First-principles data

GGA-PBEsol gives a neutral vacant O site (VO) (3-fold site) in hexagonal RbAmCO5 (P63/mmc, No. 194) (48-site supercell, all Δμ = 0 relative to the elemental phases) an E_f of 4.55 eV.
r2SCAN+rVV10 gives Cl substituting for P (8-fold site) in WP2 (C2/m) (12.5% Cl) a DOS near EF (about ±0.4 eV) of 0.321 states/eV per atom.
MACE-MPA-0 (machine-learned potential) gives tetragonal CaAu2GaAl (P4/nmm, No. 129) (remark: without LO-TO splitting) a maximum zone-center phonon frequency (no LO-TO splitting) of 264 cm-1.
mBEEF gives In-site Pb (PbIn) (site 3 of 4) in triclinic In4NP2As (P1, No. 1) (1-in-16 replacement) (remark: doubtful: it includes the strain energy of another functional's geometry) a substitutional energy of 0.91 eV.
optB88-vdW predicts that a (111)-oriented surface of cubic Y6In2C (Fm-3m, No. 225) (slab thickness = 11.2 Å) has a calculated Eg of 0.00 eV.
r²SCAN gives Ti-site Ag (AgTi) in tetragonal TiNbCo4Al2 (P-4m2, No. 115) (1-in-4 replacement) (remark: doubtful) a substitutional energy of 1.53 eV.
r2SCAN+rVV10 gives a (111)-oriented surface of cubic Ni6In2C (Fm-3m, No. 225) (slab thickness = 13.0 Å) a DOS near EF (about ±0.2 eV) of 0.566 states/eV per atom.
PBEsol+DMFT predicts that a (100)-oriented surface of monoclinic Co2Pt2Cu3 (C2/m, No. 12) (slab thickness = 10.2 Å) has a largest lasting magnetic moment of any d shell in the paramagnetic regime of 1.749 μB and a maximum equal-time d-shell moment of 1.913 μB.